* low-density non-crystalline InGaZnO₄ (mass density 5.53 g/cm³), In atom (bonded to 5 O; 3.97 Å from the defect) at an O vacancy (charge +2; the missing O was bonded to 2 In and 1 Ga; nearest metals In at 2.1 Å, In at 2.5 Å, Ga at 2.6 Å, Ga at 3.2 Å and Zn at 3.6 Å): r²SCAN (remark: not checked against measurements; a learned potential made the glass; includes a lasting rearrangement of the glass; without the cell's charged background, about 0.2 eV higher per unit of positive charge; with the core hole its sign may differ) In 1s BE shift (initial state only) vs. mean In BE of the defect-free film 0.07 eV, change in the atom's initial-state In 1s binding energy on introducing the defect 0.12 eV